Simulation summary

hexagonal Ga$_{4}$GeC$_{4}$ in P6$_{3}$mc, No. 186
functional: r2SCAN
remark: no self-trapped carrier was found
self-trapping energy E$_{ST}$ of a hole: 0.00 eV

orthorhombic LiSi$_{2}$N$_{3}$ in Cmc2$_{1}$, No. 36
functional: r2SCAN+rVV10
self-trapping energy E$_{ST}$ of a hole: 0.34 eV
depth of the hole polaron level: 1.24 eV

tetragonal SnCd$_{2}$SiP$_{4}$ in I$\bar{4}$, No. 82
functional: r2SCAN
remark: no self-trapped carrier was found
self-trapping energy E$_{ST}$ of a hole: 0.00 eV

monoclinic Tl$_{2}$TeS$_{4}$ in P2$_{1}$/c, No. 14
functional: r2SCAN+rVV10
self-trapping energy E$_{ST}$ of a hole: 0.02 eV
depth of the hole polaron level: 0.42 eV